First-principles data

Crystal & Space group & Case & Method & Remark & Binding energy of interstitial iodine to the vacancy excluding ZPE (positive for attraction) [eV] & E$_b$(I–vacancy) for interstitial I (positive = bound, incl. r²SCAN ZPE) [eV] \\
\hline
Mo & Im-3m & I trapped at a vacancy, I next to 14 Mo & r²SCAN+rVV10 on rescaled r²SCAN geometries & not checked against measurements; the small cell strains the interstitial, raising its energy & 10.84 & 10.86 \\
TiSi$_2$ & Fddd, #70 & iodine trapped by the silicon vacancy, I next to 5 Ti and 9 Si & r²SCAN+rVV10 on rescaled r²SCAN geometries & not checked against measurements; the small cell strains the interstitial, raising its energy & 4.81 & 4.81 \\